[DFT-PBEsol] SnGe4SiN8 in #6, +5.4% shear strain between [100] and [010] (remark: doubtful): hole conductivity effective mass (directional harmonic mean) = 1.682 m_e
[rev-vdW-DF2] Pb5GeO8 in #2, +2% biaxial strain in the (001) plane (remark: doubtful): hole conductivity effective mass (directional harmonic mean) = 1.652 m_e
[rVV10] C20H10N4O2 in #2, at 1 GPa: hole conductivity effective mass (directional harmonic mean) = 2.724 m_e
[rSCAN] PbHfO3 (lead hafnate) in #99: hole conductivity effective mass (directional harmonic mean) = 0.583 m_e
[HLE16] Sb6TeO12 in #148 (remark: doubtful): hole conductivity effective mass (directional harmonic mean) = 5.020 m_e
[r²SCAN+D3(BJ)] C3H5N9 in #2 (remark: doubtful): hole conductivity effective mass (directional harmonic mean) = 5.403 m_e
[DFT-PBEsol] Lu3AlO6 in #36, +1.2% biaxial strain in the (100) plane (remark: doubtful): hole conductivity effective mass (directional harmonic mean) = 1.957 m_e
[DFT-r2SCAN] SrLaF5 in #123: hole conductivity effective mass (directional harmonic mean) = 2.706 m_e
[DFT-r2SCAN] α-quartz silica in #154 (remark: doubtful): hole conductivity effective mass (directional harmonic mean) = 3.263 m_e
[SOGGA] Cs2Hg2Br2I3Cl in #6, -1.6% uniaxial strain along [001] (remark: doubtful): hole conductivity effective mass (directional harmonic mean) = 2.118 m_e
[r²SCAN+D3(BJ)] C26H16Se2 in #14: hole conductivity effective mass (directional harmonic mean) = 2.904 m_e
[EV93] Na2SiSe3 in #36: hole conductivity effective mass (directional harmonic mean) = 1.154 m_e
[r²SCAN+rVV10] GeSb4S7 in #164, +1.5% biaxial strain in the (0001) plane, other dimensions held: hole conductivity effective mass (directional harmonic mean) = 0.473 m_e, elastic strain energy = 4.159 meV per atom, mean biaxial stress (tension positive) = 1.923 GPa
[DFT-r2SCAN] Mg2BeCd3Te6 in #156, -1.5% biaxial strain in the (0001) plane, other dimensions held: hole conductivity effective mass (directional harmonic mean) = 0.345 m_e, elastic strain energy = 4.645 meV per atom, mean biaxial stress (tension positive) = -1.460 GPa
[DFT-r2SCAN] YAgSe2 in #12, +3% biaxial strain in the (100) plane, other dimensions held: hole conductivity effective mass (directional harmonic mean) = 0.693 m_e, elastic strain energy = 15.51 meV per atom, mean biaxial stress (tension positive) = 3.049 GPa
[DFT-r2SCAN] Ba6TiO8 in Fm-3m (remark: doubtful): hole conductivity effective mass (directional harmonic mean) = 1.071 m_e
[DFT-HSE06] MgGaSiN3 in #9, -1% biaxial strain in the (001) plane (remark: doubtful): hole conductivity effective mass (directional harmonic mean) = 1.234 m_e
[rVV10] alpha-CF4 in C2/c (remark: doubtful): hole conductivity effective mass (directional harmonic mean) = 8.092 m_e
[rev-vdW-DF2] LuInTe3 in #36: hole conductivity effective mass (directional harmonic mean) = 0.361 m_e
[GLLB-SC] B8P6SbAs in #38: hole conductivity effective mass (directional harmonic mean) = 0.282 m_e
[SCAN] TlScF6 in #148 (remark: doubtful): hole conductivity effective mass (directional harmonic mean) = 5.545 m_e
[r²SCAN+SOC] HfPtS3Te in #156: hole conductivity effective mass (directional harmonic mean) = 2.213 m_e
[vdW-DF-C09] Y2SeH4 in R-3m: hole conductivity effective mass (directional harmonic mean) = 0.090 m_e
[rev-vdW-DF2] HgTl2PbBr4 in #12: hole conductivity effective mass (directional harmonic mean) = 0.534 m_e